Computed values

crystal & space group & method & formation energy from the elements [eV per atom] \\
\hline
Rh$_2$PdTe$_6$ & C2/m & r²SCAN+rVV10 & -0.41 \\